Formula & Space group & Method & Result \\
\hline
GaAl$_{2}$B$_{2}$N$_{5}$ & Imm2 & GGA-PBEsol & calculated bandgap 2.44 eV \\
CaPbTi2O6 & Amm2 & r²SCAN & bulk elastic modulus 89 GPa \\